Calculated properties

CHCC adsorbed on Si-terminated C49-TiSi2(021) (axes a < c < b) by RPBE//rev-vdW-DF2 (remark: the same calculation in rev-vdW-DF2 missed its lab check) → E_f (vs. CH4(g), H2(g)) 4.90 eV
acac adsorbed on Al/Co-terminated CoAl(110), acac: acetylacetonate by RPBE//rev-vdW-DF2 (remark: the same calculation in rev-vdW-DF2 missed its lab check) → formation energy relative to CH4(g), H2O(g) and H2(g) 6.07 eV
Ni(CO)2 adsorbed on Ni-terminated δ-Ni2Si(100) (axes b < a < c) by optB88-vdW//rev-vdW-DF2 (remark: the same calculation in rev-vdW-DF2 missed its lab check) → formation energy (reference phases: Ni(s), CH4(g), H2O(g), H2(g)) 2.10 eV
AlF2(ads) on RhAl(110) with Al/Rh termination by RPBE//rev-vdW-DF2 (remark: the same calculation in rev-vdW-DF2 missed its lab check) → E_f [reference phases: Al(s), HF(g), H2(g)] -3.75 eV
interstitial N2 molecule in a-InGaZnO of composition In:Ga:Zn = 2:1:1, site-averaged next to voids, Fermi level at Ec, reference state: gaseous N2 by HSE06 (remark: a learned potential made the glass; not checked against measurements; without dispersion) → formation energy in charge state 0 1.29 eV
interstitial N2 molecule in a-InGaZnO of composition In:Ga:Zn = 3:1:1, at the edge of a void, where it stays intact as N2 at net charge 0, one N attached to Zn at 2.47 Å and the other with no metal neighbor, electron chemical potential at the CBM, N2 gas reservoir by r²SCAN (remark: a learned potential made the glass; not checked against measurements; without dispersion; one site in one model) → formation energy in charge state 0 1.20 eV
hydrogen interstitial (H_i) in a-InGaZnO4 quenched at a rate of 3 K/ps, site average, EF at the conduction-band edge, referenced to ½H2 by HISS (remark: a learned potential made the glass; not checked against measurements; some of its traps are shallow in r2SCAN, and may ionise in a larger cell) → formation energy in charge state -1 0.56 eV
cyclo[C(CH(CH3)2)CH2CH2CH(CH3)CHCH] adsorbed on Ru(10-15) by RPBE//rev-vdW-DF2 (remark: the same calculation in rev-vdW-DF2 missed its lab check) → E_f (vs. CH4(g), H2(g)) 8.84 eV
O interstitial in amorphous In-Ga-Zn-O (In:Ga:Zn = 4:1:1), where, in charge state 0, a peroxide bond joins an O bound to Zn (2.01 Å) and In (2.21, 2.65 Å) with an O bound to In (2.20, 2.26 Å), EF at the conduction band bottom, referenced to half the energy of O2 by DD-PBE0 (remark: a learned potential made the glass; not checked against measurements, and a related check on crystals missed; a single hole may be bound too weakly; one site in one model; includes a lasting rearrangement of the glass) → formation energy in charge state -1 0.07 eV
interstitial F in non-crystalline Ga-Zn oxide of metal ratio Ga:Zn = 1:5, site where it relaxes to a fluoride ion in charge state -1, F coordinated to two Zn atoms at 1.98 and 2.05 Å, EF at the CBM, relative to ½F2 by DD-PBE0 (remark: a learned potential made the glass; not checked against measurements; one site in one model) → formation energy in charge state -1 -4.10 eV
SiHF adsorbate on IrSi(011) with Si termination, indexed with axes b < a < c by optB88-vdW//rev-vdW-DF2 (remark: the same calculation in rev-vdW-DF2 missed its lab check) → formation energy relative to HF(g), SiH4(g) and H2(g) -2.55 eV
CH3C(CH3)OH_ads on copper (111) by RPBE//rev-vdW-DF2 (remark: the same calculation in rev-vdW-DF2 missed its lab check) → formation energy relative to CH4(g), H2O(g) and H2(g) 4.19 eV
CH3CHCHCH2_ads on rhodium (211) by RPBE//rev-vdW-DF2 (remark: the same calculation in rev-vdW-DF2 missed its lab check) → E_f (vs. CH4(g), H2(g)) 3.12 eV
TaNI2_ad on N-term. ε-TaN(10-11) by r2SCAN+rVV10//rev-vdW-DF2 (remark: the same calculation in rev-vdW-DF2 missed its lab check; some starts fell apart, so it may be short-lived) → formation energy (reference phases: Ta(s), HI(g), NH3(g), H2(g)) -5.94 eV
F_O in amorphous Ga-Zn oxide (Ga:Zn = 1:2), O site originally coordinated by Ga (1.92 Å) and three Zn (1.96, 1.99, 2.09 Å), EF at the CBM, referenced to ½F2 and ½O2 by HSE06 (relaxed in HSE06) (remark: a learned potential made the glass; not checked against measurements; one site in one model; includes a lasting rearrangement of the glass) → formation energy in charge state +1 -0.63 eV
SiH2F(ads) on Mo3Si(110) with Si termination by r2SCAN+rVV10//rev-vdW-DF2 (remark: the same calculation in rev-vdW-DF2 missed its lab check) → formation energy relative to HF(g), SiH4(g) and H2(g) -2.33 eV
interstitial F in non-crystalline In-Zn oxide of metal ratio In:Zn = 1:5, site of a threefold-coordinated fluoride anion at charge -1, F bound to Zn at 2.10 Å and In at 2.21 and 2.28 Å, EF at the bottom of the conduction band, with respect to ½F2 by r²SCAN (remark: a learned potential made the glass; not checked against measurements; one site in one model) → formation energy in charge state -1 -3.25 eV
Al(CH3CH(CH2)CH3)3Cl adsorbed on Al-terminated γ-TiAl(110) by r2SCAN+rVV10//rev-vdW-DF2 (remark: the same calculation in rev-vdW-DF2 missed its lab check; the slab's lower magnetic state isn't used) → formation energy (reference phases: Al(s), CH4(g), HCl(g), H2(g)) 6.03 eV
V_O in amorphous In-Ga-Zn-O (In:Ga:Zn = 1:3:6 at. ratio), site average, EF at the conduction-band edge, referenced to ½O2 by HISS (remark: a learned potential made the glass; not checked against measurements) → formation energy in charge state +2 4.89 eV
MoF2 adsorbed on Mo(110) precovered with 3.6 F per nm², 1.12 nm² cell by optB88-vdW//rev-vdW-DF2 (remark: the same calculation in rev-vdW-DF2 missed its lab check on clean surfaces) → E_f [reference phases: Mo(s), HF(g), H2(g)] -2.22 eV, ΔE_ads relative to the clean surface (positive = weaker adsorption) -0.05 eV
substitutional N at the O site in a-InGaZnO with In:Ga:Zn = 4:2:3, original site bonds O–Ga 1.83 Å, O–Zn 2.03 Å, O–In 2.18 Å, EF = E_CBM, chemical potentials from ½N2 and ½O2 by DD-PBE0 (remark: a learned potential made the glass; not checked against measurements, and a related check on crystals missed; a single hole may be bound too weakly; one site in one model) → formation energy in charge state 0 4.40 eV
acac adsorbed on Si-terminated CoSi2(111), acac: acetylacetonate by RPBE//rev-vdW-DF2 (remark: the same calculation in rev-vdW-DF2 missed its lab check) → formation energy relative to CH4(g), H2O(g) and H2(g) 6.26 eV
CH2CN adsorbed on Co/Si-terminated CoSi(100) by RPBE//rev-vdW-DF2 (remark: the same calculation in rev-vdW-DF2 missed its lab check) → formation energy relative to CH4(g), NH3(g) and H2(g) 3.65 eV
N_O in amorphous In-Zn oxide (In:Zn = 5:1), replacing O that was bonded to In at 2.08, 2.13, 2.17 and 2.27 Å, Fermi energy at the conduction band edge, with respect to ½N2 and ½O2 by HSE06 (relaxed in HSE06) (remark: a learned potential made the glass; not checked against measurements, and a related check on crystals missed; one site in one model) → formation energy in charge state +1 5.47 eV, formation energy in charge state 0 5.05 eV, formation energy in charge state -1 4.27 eV